Calculated properties

Within rigid-ion Morse (force field), Ti3SiO8 (C2/m, No. 12) (-1% biaxial strain parallel to (001)) is found to have an elastic strain energy of 2.899 meV per atom and an average in-plane stress (σxx + σyy)/2 (tensile > 0) of -4.696 GPa.

Within GGA-PBEsol, PbSn4Te5 (I4/mmm) (+3% biaxial strain in the (100) plane) is found to have an elastic strain energy of 15.21 meV per atom and an average in-plane stress (σxx + σyy)/2 (tensile > 0) of 2.443 GPa.

Zn6S5Se (P3m1, No. 156) (-1% biaxial strain parallel to (0001)) was studied in Stillinger-Weber (force field), where its elastic strain energy equals 1.507 meV per atom and its average in-plane stress (σxx + σyy)/2 (tensile > 0) equals -1.218 GPa.

HfZr2TiSi4 (Pm) (-3% biaxial strain in the (001) plane) was studied in GGA-PBE, where its elastic strain energy equals 31.97 meV per atom and its average in-plane stress (σxx + σyy)/2 (tensile > 0) equals -10.54 GPa.

Within MACE-MPA-0 (machine-learned potential), Na5CoSO2 (P4/mmm, No. 123) (-1% biaxial strain parallel to (001)) is found to have an elastic strain energy of 0.860 meV per atom and an average in-plane stress (σxx + σyy)/2 (tensile > 0) of -0.715 GPa.

Within r2SCAN meta-GGA, HgZnS2 (P3m1, No. 156) (+3% biaxial strain parallel to (11-20)) is found to have an elastic strain energy of 13.81 meV per atom and an average in-plane stress (σxx + σyy)/2 (tensile > 0) of 3.236 GPa.

Ta3VO8 (P2/m) (-2% biaxial strain in the (001) plane) was studied in r2SCAN meta-GGA (remark: doubtful), where its elastic strain energy equals 6.608 meV per atom.

AgAlS2 (P3m1, No. 156) (+2% uniaxial deformation along [1-100]) was studied in PET-MAD-S 1.6 (machine-learned potential), where its elastic strain energy equals 2.018 meV per atom and its uniaxial normal stress (compression negative) equals 1.639 GPa.

InGa2AlO6 (Cm, No. 8) (-0.8% biaxial strain parallel to (001)) was studied in MACE-MPA-0 (machine-learned potential), where its elastic strain energy equals 1.321 meV per atom and its average in-plane stress (σxx + σyy)/2 (tensile > 0) equals -2.302 GPa.

Within GFN1-xTB (tight binding), In3GaN4 (P3m1, No. 156) (-2% biaxial strain parallel to (0001)) is found to have an elastic strain energy of 6.144 meV per atom and an average in-plane stress (σxx + σyy)/2 (tensile > 0) of -3.017 GPa.

Within rigid-ion Morse (force field), Ca2TiSiO6 (Fm-3m, No. 225) (-1.2% uniaxial deformation along [001]) is found to have an elastic strain energy of 0.777 meV per atom and a uniaxial normal stress (compression negative) of -2.022 GPa.

B2 NiMn (-4.5% axial strain along [111] at fixed cross-section) was studied in MACE-MPA-0 (machine-learned potential), where its elastic strain energy equals 29.64 meV per atom and its uniaxial normal stress (compression negative) equals -17.91 GPa.

SnSi3 (P3m1, No. 156) (+1.6% uniaxial deformation along [11-20]) was studied in PBE0 (remark: doubtful: it includes the strain energy of another functional's geometry), where its elastic strain energy equals -0.330 meV per atom.

Within r2SCAN meta-GGA, HgZn3S4 (Pm) (+2% biaxial strain in the (010) plane) is found to have an elastic strain energy of 6.599 meV per atom and an average in-plane stress (σxx + σyy)/2 (tensile > 0) of 2.502 GPa.

Within PET-OMat-S (machine-learned potential), ZrTi2N3 (P-3m1, No. 164) (+1.5% biaxial strain parallel to (10-10)) is found to have an elastic strain energy of 6.622 meV per atom and an average in-plane stress (σxx + σyy)/2 (tensile > 0) of 6.732 GPa.

Co4HfNbSi4 (Cmmm) (+2.4% biaxial strain in the (010) plane, other dimensions held) was studied in MACE-MPA-0 (machine-learned potential), where its elastic strain energy equals 19.50 meV per atom and its average in-plane stress (σxx + σyy)/2 (tensile > 0) equals 9.343 GPa.

Within GFN1-xTB (tight binding), karrooite (MgTi2O5) (Cmcm, No. 63) (-1% biaxial strain parallel to (001)) is found to have an elastic strain energy of 1.757 meV per atom and an average in-plane stress (σxx + σyy)/2 (tensile > 0) of -2.859 GPa.

Within DFT-LDA, SiGe3 (P3m1) (+0.75% biaxial strain in the (0001) plane) is found to have an elastic strain energy of 1.450 meV per atom and an average in-plane stress (σxx + σyy)/2 (tensile > 0) of 1.419 GPa.

Within MACE-MPA-0 (machine-learned potential), a nanosheet of Sb2SSeTe (+4.5% in-plane biaxial strain) is found to have an elastic strain energy of 23.83 meV per atom and an average in-plane stress (tensile positive) of 2.679 N/m.

Ga5As4Sb (Cm) (-1.5% uniaxial strain along [010]) was studied in GGA-PBEsol, where its elastic strain energy equals 1.794 meV per atom and its uniaxial normal stress (compression negative) equals -1.629 GPa.

Within PET-MAD-S 1.6 (machine-learned potential), CdZn4S4Se (R3m, No. 160) (+0.75% biaxial strain parallel to (0001)) is found to have an elastic strain energy of 0.984 meV per atom and an average in-plane stress (σxx + σyy)/2 (tensile > 0) of 0.960 GPa.

Within GGA-PBE, tetragonal SrHfO3 (+3% biaxial strain parallel to (001)) (remark: doubtful) is found to have an elastic strain energy of 21.35 meV per atom.

Within CHGNet 0.3.0 (machine-learned potential), stannite Cu2CdSnSe4 (+3% biaxial strain parallel to (001)) is found to have an elastic strain energy of 1.881 meV per atom and an average in-plane stress (σxx + σyy)/2 (tensile > 0) of 0.460 GPa.

NiAg (R-3m) (+1% uniaxial strain along [0001]) was studied in SevenNet-l3i5 (machine-learned potential), where its elastic strain energy equals 0.726 meV per atom and its uniaxial normal stress (compression negative) equals 1.571 GPa.